{"formula": "lead hafnium oxide (PbHfO3)", "sg": "Amm2", "xc": "HSE", "formation energy [eV atom⁻¹]": -2.57}
{"formula": "sodium iodate (NaIO3)", "sg": "R3c", "xc": "r²SCAN", "ε_s": 7.2}
{"formula": "Al2ILa2", "sg": "P-6m2", "xc": "r2SCAN+rVV10", "transport spin polarization (negative if minority spins dominate) [%]": 0.0}
{"formula": "Ba3Br2Ge", "sg": "Immm", "xc": "r2SCAN+rVV10", "−ε′/ε″ (633 nm)": 0.00, "optical reflectivity at a wavelength of 633 nm [%]": 24}
{"formula": "Li2MnSn", "sg": "Fm-3m", "xc": "r²SCAN", "magnetic moment per atom [μB/atom]": 0.00}
{"formula": "BeNNa", "sg": "P-6m2", "xc": "r2SCAN+rVV10", "magnetic moment per atom [μB/atom]": 0.00}
{"formula": "AsBaCdI", "sg": "P-3m1", "case": "carriers: electrons", "xc": "full matrix elements in PBEsol, on HSE06's bands", "mobility of electrons from a full-matrix-element calculation [cm²/(V s)]": 240}
{"formula": "BiHg2F5", "sg": "Cm", "xc": "r²SCAN", "formation energy [eV atom⁻¹]": -1.90}
{"formula": "LiInTe2", "sg": "I222", "xc": "r2SCAN+rVV10", "lowest zone-centre optical mode frequency [cm-1]": 8, "highest Γ-point phonon frequency including LO–TO splitting [cm-1]": 334}
{"formula": "Al3Ga5O16Sr4", "sg": "P1", "xc": "r²SCAN", "formation energy [eV atom⁻¹]": -2.78}
{"formula": "LaO3Sb", "sg": "P21/c", "xc": "r2SCAN, of the electrons alone, at long wavelengths", "refr. index": 2.032, "birefringence magnitude": 0.074}
{"formula": "Ba5Ga", "sg": "P4/mmm", "xc": "LDA", "cell volume per atom [Å3/atom]": 44.9}
{"formula": "Br3CsPd", "sg": "Immm", "xc": "HSE", "calculated band gap [eV]": 2.37}
{"formula": "SeSn2Te", "sg": "R3m", "xc": "r2SCAN+rVV10", "cell volume per atom [Å3/atom]": 29.5}
{"formula": "AgAs2PSn6", "sg": "R-3m", "xc": "r2SCAN+rVV10", "formation energy [eV atom⁻¹]": 0.04}
{"formula": "Cu3LiS8", "sg": "C2/m", "xc": "r²SCAN", "formation energy [eV atom⁻¹]": -0.31}
{"formula": "Ta2Ti", "sg": "I4/mmm", "xc": "BEEF-vdW", "formation energy [eV atom⁻¹]": 0.07}
{"formula": "LiMgSb", "sg": "P63mc", "xc": "HSE", "magnetic moment per atom [μB/atom]": 0.00}
{"formula": "C4CaCuSc2", "sg": "Immm", "xc": "GGA-PBE", "magnetic moment per atom [μB/atom]": 0.00}
{"formula": "ZrP", "sg": "Fm-3m", "xc": "r2SCAN+rVV10", "ρ_calc [g cm⁻³]": 5.52, "signed distance to the hull of all other phases (positive above) [meV atom⁻¹]": 43, "cohesive energy E_c [eV atom⁻¹]": 6.29, "density of states at the Fermi level [per eV per atom]": 0.45, "measured": "density 5.43 g/cm³ (α, X-ray)"}
{"formula": "BiNb2O8Y", "sg": "C2", "xc": "G0W0 with spin-orbit coupling", "calculated band gap [eV]": 4.05}
{"formula": "Cl2InTl", "sg": "Pmma", "xc": "r2SCAN+rVV10", "electron effective mass for density of states calculations [m_e]": 0.80, "lightest principal electron mass [m_e]": 0.30, "largest principal value of the conduction-band effective mass tensor [m_e]": 0.39, "CB to CB+1 separation ΔE at the CBM k-point [eV]": 0.49, "hole density-of-states effective mass [m_e]": 0.49, "m_h* along the lightest direction [m_e]": 0.20}
{"formula": "ClN2SmTh", "sg": "P3m1", "xc": "r²SCAN", "formation energy [eV atom⁻¹]": -2.14}
{"formula": "Bi2SeCl", "sg": "R-3m", "xc": "a constant relaxation time in r2SCAN with spin-orbit coupling", "thermopower of the undoped material at room temperature [uV/K]": 33, "thermopower at room temperature for electron doping of 10²⁰ cm⁻³ within the constant scattering time approximation [uV/K]": -70, "p-type Seebeck coefficient S (CRTA, p = 10²⁰ cm⁻³, T = 300 K) [uV/K]": 101}